clean Cu(111) vs. amorphous HfO2 with 6.7 OH/nm², initial uptake of bis(cyclopentadienyl)dimethylhafnium after the inhibitor bis(dimethylamino)dimethylsilane (100 Pa; a full layer wherever it stays), precursor at 10 Pa | transition-state theory on optB88-vdW//r²SCAN+rVV10 (no better than guessing on published processes) (remark: r2SCAN+rVV10 missed its lab check on sticking probabilities; first steps on ideal surfaces, not a film's selectivity; one patch of a glass that a learned potential made; the limits are for a further step that takes 1 s or no time; this approach missed its lab check on selectivity; uptake on Cu(111) may be too high; uptake on HfO2 is rough) | minimum log10 ratio of the uptake rate on Cu(111) to that on HfO2 at 150 °C: 9.5 | minimum log10 ratio of the uptake rate on Cu(111) to that on HfO2 at 250 °C: 7.6 | minimum log10 ratio of the uptake rate on Cu(111) to that on HfO2 at 350 °C: 6.5 | upper bound on log10 of the uptake-rate ratio, Cu(111) to HfO2, at 150 °C: 15.3 | upper bound on log10 of the uptake-rate ratio, Cu(111) to HfO2, at 250 °C: 12.5 | upper bound on log10 of the uptake-rate ratio, Cu(111) to HfO2, at 350 °C: 10.6